{"compound": "TiNbO₄", "space_group": "P2₁/c", "method": "WC", "net magnetic moment μ [Bohr magnetons per atom]": 0.08}
{"compound": "Li2NiIn", "space_group": "F-43m", "system": "on the lattice of Li2PdIn", "method": "PBE", "net magnetic moment μ [Bohr magnetons per atom]": 0.00}